Calculated properties

## H* on Ru(0001) with 10.1 pre-adsorbed H* per nm², in-plane cell area 1.59 nm²
r²SCAN+rVV10//rev-vdW-DF2 results
remark: the same calculation in rev-vdW-DF2 missed its lab check on clean surfaces; the search may have missed a lower arrangement of the layer; the clean surface's cell may differ in width
change in adsorption energy relative to the clean surface (positive = weaker binding): 0.09 eV

## NH<sub>2</sub> adsorbate on molybdenum (110) with ethylbenzene preadsorbed at an areal density of 1.7 nm⁻², 1.75 nm² cell, PhEt: ethylbenzene
RPBE//rev-vdW-DF2 results
remark: the same calculation in rev-vdW-DF2 missed its lab check on clean surfaces; the search may have missed a lower arrangement of the layer; the clean surface's cell may differ in width
change in adsorption energy relative to the clean surface (positive = weaker binding): 0.27 eV